* MgHf₂ (I4/mmm, #139): r2SCAN perceptual lightness L* 80, a* -1, colour coordinate b* 3, CIELAB chroma C* 3
* Ca₄Au₃Ge (Pmm2, #25): r2SCAN perceptual lightness L* 75, a* 2, colour coordinate b* 9, CIELAB chroma C* 9
* CaNbRh (P4/nmm, #129): r2SCAN+rVV10 perceptual lightness L* 82, a* -4, colour coordinate b* 6, CIELAB chroma C* 7
* HfAu₂Zn₃ (P6/mmm, #191): r2SCAN perceptual lightness L* 76, a* 2, colour coordinate b* 4, CIELAB chroma C* 5
* La₃Pd₅ (P6̄2m, #189): r2SCAN perceptual lightness L* 73, a* -1, colour coordinate b* 0.00, CIELAB chroma C* 1
* Ba2MgAg2 (C2/m): r2SCAN perceptual lightness L* 82, a* 3, colour coordinate b* 7, CIELAB chroma C* 8
* ThNiIn (P-62m): r2SCAN perceptual lightness L* 81, a* 1, colour coordinate b* 3, CIELAB chroma C* 3
* AgIn₅ (P4/mmm, #123): r2SCAN perceptual lightness L* 96, a* 0.00, colour coordinate b* 0.00, CIELAB chroma C* 0.00
* AgNb₂Se₂S₄ (C2/m, #12): r2SCAN+rVV10 perceptual lightness L* 67, a* 1, colour coordinate b* 1, CIELAB chroma C* 1
* MgPd₅As₂ (C2/m, #12): r2SCAN perceptual lightness L* 78, a* 1, colour coordinate b* 5, CIELAB chroma C* 5
* Y₃Cu₂Ga₇ (Cmmm, #65): r2SCAN perceptual lightness L* 79, a* 3, colour coordinate b* 2, CIELAB chroma C* 3
* CaPd2As (Pnma): r2SCAN perceptual lightness L* 72, a* 5, colour coordinate b* -1, CIELAB chroma C* 5
* ScNb₅C₃ (C2/m, #12): r2SCAN perceptual lightness L* 76, a* 0.00, colour coordinate b* 1, CIELAB chroma C* 1
* TaFe3 (Fm-3m): r2SCAN perceptual lightness L* 79, a* 0.00, colour coordinate b* 5, CIELAB chroma C* 5
* CaYPtCu (F4̄3m, #216): r2SCAN perceptual lightness L* 72, a* 4, colour coordinate b* 11, CIELAB chroma C* 12
* LaTiIr (P4/nmm, #129): r2SCAN perceptual lightness L* 73, a* 1, colour coordinate b* -2, CIELAB chroma C* 3